8-formula-unit SrTiO3 perovskite supercell with 2 Na substituted for Sr and 2 Ta for Ti, one quasi-random cell, stress-free, space group Cm
functional: r2SCAN+rVV10
remark: not checked against measurements
CN_eff(Sr): 10.7
maximum displacement d_max of Sr from its ideal site: 0.19 Å
mean titanium–ligand distance: 1.945 Å
minimum bond length around Ti: 1.845 Å
CN_eff(Ti): 5.7
maximum displacement d_max of Ti from its ideal site: 0.16 Å

rs-SrO (16-f.u. supercell, 8 Sr replaced with Ba), one quasi-random cell, stress-free, space group P1
functional: r2SCAN+rVV10
remark: not checked against measurements
CN_eff(Sr): 5.9
maximum displacement d_max of Sr from its ideal site: 0.07 Å
maximum displacement d_max of O from its ideal site: 0.15 Å